Simulation summary

crystal	space group	case	functional	remark	result
monoclinic Sr2ZnAsSb	P21/m	-	HLE17	-	hole effective mass (harmonic mean over directions) 0.221 m₀
orthorhombic ordered Cd0.4Zn0.6S0.4Se0.6	Imm2	-0.75% uniaxial strain along [010]	DFT-r2SCAN	-	a-axis length 4.030 Å; unit-cell edge length b 4.018 Å; lattice parameter c 29.13 Å; mass density 5.083 g cm⁻³; mean nearest-neighbor separation 2.461 Å; shortest S–neighbor distance in the first coordination shell 2.368 Å
ZrPt2S5Se	Cm	-	DFT-r2SCAN	doubtful: it includes the strain energy of another functional's geometry	formation energy -0.83 eV/atom
HgSb2Se2Cl2	C2/m	+0.8% biaxial strain in the (001) plane	DFT-r2SCAN	without LO-TO splitting	highest Γ-point phonon frequency 215 cm^-1
Na2LiInBr6	R3	-	r2SCAN+D3(BJ)-ATM	-	average ε∞ 3.065; long-wavelength index of refraction (isotropic average) 1.751; linear birefringence (e-ray index minus o-ray index) -0.074
orthorhombic Sr2Au2ZnSi5	Amm2	+0.5% uniaxial strain along [100]	MACE-MPA-0 (machine-learned potential)	-	mean atomic volume 20.1 A^3/atom
TaPtCu4	F-43m	-	SevenNet-l3i5 (machine-learned potential)	-	speed of sound (longitudinal, polycrystalline) 4.413 km s⁻¹; polycrystalline transverse sound velocity 1.837 km s⁻¹; Debye temperature from elastic wave velocities 262.6 K
BaCu2Al	R-3m	+1.5% uniaxial strain along [0001]	DFT-r2SCAN	-	density of states within about 0.2 eV of the Fermi energy 0.471 states/eV per atom; Fermi velocity averaged over the Fermi surface 6.160 10⁵ m/s; strain energy 1.218 meV/atom; uniaxial tensile stress (negative in compression) 1.214 GPa
orthorhombic ordered GaP0.8Sb0.2	Imm2	+1% biaxial strain in the (100) plane	DD-r2SCANH	-	theoretical E_gap 1.31 eV
monoclinic ordered CuGaSe1.5S0.5	C2	-	DFT (LDA)	-	lowest q = 0 optical phonon frequency ν_opt (minus sign if imaginary) 69.74 cm^-1
MgCd2Zn3Te6	P3m1	-	mTASK	-	theoretical E_gap 2.21 eV
orthorhombic ordered Ag2ZnIn0.5Ga0.5	Cmmm	-	PET-MAD-S 1.6 (machine-learned potential)	-	bulk modulus K 73 GPa